crystal, symmetry, case, functional, atomic volume [Å³/atom]
TlSe-type In0.5Ga0.5Se, -, 1 GPa, N12, 24.3
S3SnSr, Pm-3m, -, r2SCAN, 25.1
CuIr7, Fm-3m, -2% isotropic strain within the (001) plane, CHGNet 0.3.0 (machine-learned potential), 14.1
InNbRuSc, P4mm, -, r2SCAN, 18.7
CoNi, R-3m, at 9 GPa, MACE-MPA-0 (machine-learned potential), 10.6
CoGe4Nb4Pt3, Pm, -, PBEsol, 15.2
LiNi2, Fd-3m, -, OFR2, 11.8
AlGaS3, Cmc21, -1.5% isotropic strain within the (010) plane, HSE06+D3, 19.3
Al2Fe9Ge, P-3m1, -, MACE-MPA-0 (machine-learned potential), 11.9
Co3Y4Zn, Pmm2, -1% isotropic strain within the (010) plane, PBEsol, 20.0
HgMo3, Pm-3n, -, LDA, 15.8
AuK2Rb3Sb2, R-3m, -, HSE06, 39.4